Cs$_2$SiSb$_2$ (No. 15)
functional: r2SCAN+rVV10
density ρ: 4.34 g/cm3
energy above the lowest-energy combination of other phases: 41 meV atom⁻¹
cohesion energy: 2.84 eV per atom

Hf$_2$Ge (No. 140)
functional: DFT (r2SCAN)
density ρ: 12.39 g/cm3
energy above the lowest-energy combination of other phases: -55 meV atom⁻¹
cohesion energy: 6.25 eV per atom
Fermi-level density of states: 0.37 per eV per atom

Ti$_3$Ni$_2$Pt$_6$Cu (No. 123)
functional: DFT (r2SCAN)
density ρ: 14.74 g/cm3
energy above the lowest-energy combination of other phases: 54 meV atom⁻¹
cohesion energy: 5.88 eV per atom
Fermi-level density of states: 0.68 per eV per atom

WPt$_4$ (No. 87)
functional: DFT (r2SCAN)
density ρ: 21.05 g/cm3
energy above the lowest-energy combination of other phases: -12 meV atom⁻¹
cohesion energy: 6.40 eV per atom
Fermi-level density of states: 0.82 per eV per atom

cubic HfMo$_2$O$_8$ (No. 198)
functional: DFT (r2SCAN)
density ρ: 4.31 g/cm3
energy above the lowest-energy combination of other phases: -5 meV atom⁻¹
cohesion energy: 6.22 eV per atom

CuNbSe2 (Pbca)
functional: r2SCAN+rVV10
density ρ: 7.05 g/cm3
energy above the lowest-energy combination of other phases: 44 meV atom⁻¹
cohesion energy: 4.78 eV per atom

Li2NdCuOSeS (P4/nmm)
functional: r2SCAN+rVV10
density ρ: 5.01 g/cm3
energy above the lowest-energy combination of other phases: 60 meV atom⁻¹

Mg3AsI3 (P-3m1)
functional: DFT (r2SCAN)
density ρ: 4.04 g/cm3
energy above the lowest-energy combination of other phases: 15 meV atom⁻¹
cohesion energy: 2.73 eV per atom

AlSiAs (No. 156)
functional: DFT (r2SCAN)
density ρ: 3.27 g/cm3
energy above the lowest-energy combination of other phases: 35 meV atom⁻¹
cohesion energy: 4.09 eV per atom

ThO2 (Fm-3m)
functional: DFT (r2SCAN)
density ρ: 9.98 g/cm3
cohesion energy: 8.07 eV per atom
expt.: density 10 g/cm³ (fluorite, theoretical density), cohesive energy 8.022 eV per atom (heats of formation)

AcPdIn (P-62m)
functional: DFT-PBEsol
density ρ: 9.96 g/cm3
Fermi-level density of states: 0.77 per eV per atom

Sb$_7$P (No. 160)
functional: r2SCAN+D4
density ρ: 6.20 g/cm3
energy above the lowest-energy combination of other phases: 58 meV atom⁻¹
Fermi-level density of states: 0.11 per eV per atom